* AlB2-type VB2 (P6/mmm): GGA-PBEsol bulk resistivity at room temperature 7.6 μΩ-cm; vs observed: resistivity = 23 μΩ cm (AlB2 type)
* delta-tungsten monocarbide, (10-10) biaxial strain, ε = +1.5%: CHGNet 0.3.0 (machine-learned potential) (remark: without LO-TO splitting) ω_max(Γ) 401 cm⁻¹